compound  space group  case  method  remark  result
reaction (SiF3)2O(g) + e⁻ → SiF3O(g) + SiF3⁺(g) + 2e⁻  -  parent molecule: hexafluorodisiloxane  B2GP-PLYP-D3(BJ)//ωB97X-D3(BJ)  not checked against measurements  thermodynamic energy threshold E_thr at 0 K 15.54 eV
hydrogen transfer from adsorbed CH3CHC to the Si-terminated TiSi(210) surface (b < c < a setting) to form adsorbed CH2CHC  -  -  r2SCAN+rVV10//rev-vdW-DF2  the same calculation in rev-vdW-DF2 missed its lab check  E_a from the adsorbed reactant 0.48 eV
the reaction ScCp2Cl* → Sc(cyclo[CCHCHCHCH])CpCl* + H* on Al/Sc-terminated Al3Sc(111)  -  -  rev-vdW-DF2  this method missed its lab check  E_a from the adsorbed reactant 0.59 eV; transition-state energy relative to the gas-phase reactant -0.81 eV
bare Ta(110) surface  -  ordered monolayer of the phosphonic acid C8H19O3P (R-PO(OH)2 → RPO3H* + ½ H2, R = octyl)  BEEF-vdW on rev-vdW-DF2 geometries  this kind of calculation missed its lab check  surface coverage that minimizes the energy per molecule (out of 3.72, 4.35 and 5.21) 4.35 molecules/nm²
S substituting for W in an isolated 2H-WS2 monolayer biaxially stretched by 2%  -  -  r2SCAN+rVV10  -  stable charge state at midgap Fermi level 0.00 e
Si2N2O  Cmc2_1, #36  complex formed by hydrogen at an interstitial site and a boron dopant on a silicon site, charge 0, C1 symmetry, local vibrational mode: the highest of 2, mainly a stretch of O-H  r2SCAN meta-GGA  -  1D anharmonic fundamental frequency along this mode 3640 cm⁻¹; anharmonic wavenumber of the first overtone 7121 cm⁻¹; anharmonic v = 0 → 1 transition wavenumber on deuteration (H → D) 2682 cm⁻¹; anharmonic isotopic frequency ratio ν_H/ν_D 1.357; (ν_anh − ν_harm)/ν_harm -4.1 %
a-Si3N4 surface bearing 4.3 NH2 groups and 4.3 NH groups per nm²  -  tetrakis(dimethylamido)hafnium adsorbed on a full inhibitor layer of 1,2,4-triazole (bound by triazole + NH2* → C2H2N3* + NH3; 3.4 per nm²), less one molecule per cell,, 1.16 nm² supercell, gas pressure 10 Pa  transition-state theory on optB88-vdW//r2SCAN+rVV10  not checked against measurements; one patch of a glass that a learned potential made; the slab has a lower form; with estimated vibrations  common logarithm of the fraction of sites occupied by the intact molecule at equilibrium at 250 °C, disregarding reactions -5.0
a-SiO2 with an OH site density of 4.1 sites/nm²  -  reaction O-H* + Mo(PhEt)2 → O-Mo(PhEt)(PhEt·H)* (Mo(PhEt)2 = bis(ethylbenzene)molybdenum) at a full inhibitor layer of acetic acid (bound by AcOH + OH* → C2H3O2* + H2O; 3.4 per nm²), less one molecule per cell,, 1.45 nm² supercell, gas pressure 10 Pa  transition-state theory on optB88-vdW//r2SCAN+rVV10  not checked against measurements; a structure isn't fully relaxed; an unconfirmed saddle; one patch of a glass that a learned potential made; the product can fall back, so it assumes a further step that takes 1 s; the slab has a lower form; with estimated vibrations  log10 of the site-normalized net reaction rate in s⁻¹ at 150 °C, with competing channels neglected -19.4; log10 of the site-normalized net reaction rate in s⁻¹ at 250 °C, with competing channels neglected -18.7; log10 of the site-normalized net reaction rate in s⁻¹ at 350 °C, with competing channels neglected -18.2
hydroxylated monoclinic HfO2(-111), with 2.3 terminal OH and 2.3 bridging OH per nm²  -  C atom (in C7H9Ru; bonded to 3 C and Ru) of the adsorbed product of the step O-H* + Ru(EtCp)2 → O-Ru(EtCp)* + EtCpH, coverage 0.76 per nm²  r2SCAN ΔSCF on r2SCAN+rVV10 geometries  its lab check passed, but had no case like this; the product may have lower forms  carbon 1s ionisation energy referred to the adsorbate-free surface's vacuum level after calibration against a single measured line 290.20 eV
the gas-phase dissociation NbFCl4 → NbCl4 + F  -  -  ωB97M-V//ωB97X-D3(BJ)  not checked against measurements  bond dissociation energy D_0 4.41 eV
gas-phase ion-pair formation e⁻ + Rh(acac) → Rh⁺ + acac⁻ + e⁻  -  acac: acetylacetonato  r2SCAN-D4//ωB97X-D3(BJ)  not checked against measurements; a ground state's spin is unsure; an atom's spin-orbit lowering may be too small  thermodynamic energy threshold E_thr at 0 K 8.40 eV
junction of (110)-oriented bcc Ta with (111)-oriented fcc Cu  -  min. energy of 3 small samples, bottom → top, 10:14 in-plane cells, strain ε_max = 1.6%, twist θ = 9° between close-packed rows, ~50 at.% randomly swapped between the two interface planes  DFT (PBEsol)  the same calculation in r2SCAN missed its lab check; the mixing is imposed, and needn't be stable  interfacial work of adhesion between the Ta underlayer and the Cu overlayer, with the demixing contribution included 2.75 J/m²